First-principles data

formula  space group  functional  result
K3TaSe4  Pnma  r2SCAN with spin–orbit coupling  valence spin splitting 0.00 meV; valence spin splitting coefficient α 0.00 eV Å; conduction spin splitting 0.00 meV; conduction spin splitting coefficient α 0.00 eV Å
orthorhombic CsNbB$_2$O$_6$  Pmn2$_1$, orthorhombic  r2SCAN with spin–orbit coupling  valence spin splitting 0.00 meV; conduction spin splitting 0.00 meV; conduction spin splitting coefficient α 0.09 eV Å
trigonal CaSiTeO$_6$  P312, trigonal  r2SCAN with spin–orbit coupling  valence spin splitting 3 meV; conduction spin splitting 0.00 meV
trigonal CsAgAl$_2$Cl$_8$  P-3, trigonal  r2SCAN with spin–orbit coupling  valence spin splitting 0.00 meV; valence spin splitting coefficient α 0.00 eV Å; conduction spin splitting 0.00 meV; conduction spin splitting coefficient α 0.00 eV Å
orthorhombic NbO(AsO$_4$)  Pnma, orthorhombic  r2SCAN with spin–orbit coupling  valence spin splitting 0.00 meV; valence spin splitting coefficient α 0.00 eV Å; conduction spin splitting 0.00 meV; conduction spin splitting coefficient α 0.00 eV Å
trigonal BaHf(AsO$_4$)$_2$  P-3, trigonal  r2SCAN with spin–orbit coupling  valence spin splitting 0.00 meV; valence spin splitting coefficient α 0.00 eV Å; conduction spin splitting 0.00 meV; conduction spin splitting coefficient α 0.00 eV Å
trigonal K$_2$PtAs$_2$Se$_6$  P-3, trigonal  r2SCAN with spin–orbit coupling  valence spin splitting 0.00 meV; valence spin splitting coefficient α 0.00 eV Å; conduction spin splitting 0.00 meV; conduction spin splitting coefficient α 0.00 eV Å
monoclinic CeCdBr$_6$  C2/m, monoclinic  r2SCAN with spin–orbit coupling  valence spin splitting 0.00 meV; valence spin splitting coefficient α 0.00 eV Å; conduction spin splitting 0.00 meV; conduction spin splitting coefficient α 0.00 eV Å
GaTeF  Pnnm  r2SCAN with spin–orbit coupling  valence spin splitting 0.00 meV; valence spin splitting coefficient α 0.00 eV Å; conduction spin splitting 0.00 meV; conduction spin splitting coefficient α 0.00 eV Å
BaHfGe2O7  C2  r2SCAN with spin–orbit coupling  valence spin splitting 0.00 meV; conduction spin splitting 0.00 meV
NaPb2LaCl8  P2/m  r2SCAN with spin–orbit coupling  valence spin splitting 0.00 meV; valence spin splitting coefficient α 0.00 eV Å; conduction spin splitting 0.00 meV; conduction spin splitting coefficient α 0.00 eV Å
K3SbSe3  P213  r2SCAN with spin–orbit coupling  valence spin splitting 30 meV; valence spin splitting coefficient α 0.27 eV Å; conduction spin splitting 6 meV; conduction spin splitting coefficient α 0.11 eV Å
rhombohedral NaLaSeS  R3m, rhombohedral  r2SCAN with spin–orbit coupling  valence spin splitting 35 meV; conduction spin splitting 0.00 meV
triclinic C$_{13}$H$_{13}$F$_3$O$_2$  P-1, triclinic  r2SCAN with spin–orbit coupling  valence spin splitting 0.00 meV; valence spin splitting coefficient α 0.00 eV Å; conduction spin splitting 0.00 meV; conduction spin splitting coefficient α 0.00 eV Å
CoGaSe3  Pnma  r2SCAN with spin–orbit coupling  valence spin splitting 0.00 meV; valence spin splitting coefficient α 0.00 eV Å; conduction spin splitting 0.00 meV; conduction spin splitting coefficient α 0.00 eV Å
tetragonal CaB$_2$C$_2$  I4/mcm, tetragonal  r2SCAN with spin–orbit coupling  valence spin splitting 0.00 meV; valence spin splitting coefficient α 0.00 eV Å; conduction spin splitting 0.00 meV; conduction spin splitting coefficient α 0.00 eV Å
C14H12N2O5S  P21  r2SCAN with spin–orbit coupling  valence spin splitting 0.00 meV; conduction spin splitting 0.00 meV
Ag3NbS4  Pmn21  r2SCAN with spin–orbit coupling  valence spin splitting 0.00 meV; valence spin splitting coefficient α 0.12 eV Å; conduction spin splitting 0.00 meV
monoclinic nitrosyl bromide (NOBr)  P2$_1$/c, monoclinic  r2SCAN with spin–orbit coupling  valence spin splitting 0.00 meV; valence spin splitting coefficient α 0.00 eV Å; conduction spin splitting 0.00 meV; conduction spin splitting coefficient α 0.00 eV Å
tetragonal FrGa$_3$  I-4m2, tetragonal  r2SCAN with spin–orbit coupling  valence spin splitting 2 meV; conduction spin splitting 9 meV
rhombohedral Y$_3$Ag$_4$InS$_8$  R-3m, rhombohedral  r2SCAN with spin–orbit coupling  valence spin splitting 0.00 meV; valence spin splitting coefficient α 0.00 eV Å; conduction spin splitting 0.00 meV; conduction spin splitting coefficient α 0.00 eV Å
C17H18O4S  P21  r2SCAN with spin–orbit coupling  valence spin splitting 0.00 meV; conduction spin splitting 0.00 meV
triclinic Ag$_2$PdSnF$_8$  P-1, triclinic  r2SCAN with spin–orbit coupling  valence spin splitting 0.00 meV; valence spin splitting coefficient α 0.00 eV Å; conduction spin splitting 0.00 meV; conduction spin splitting coefficient α 0.00 eV Å
monoclinic Na$_3$NbF$_8$  C2/c, monoclinic  r2SCAN with spin–orbit coupling  valence spin splitting 0.00 meV; valence spin splitting coefficient α 0.00 eV Å; conduction spin splitting 0.00 meV; conduction spin splitting coefficient α 0.00 eV Å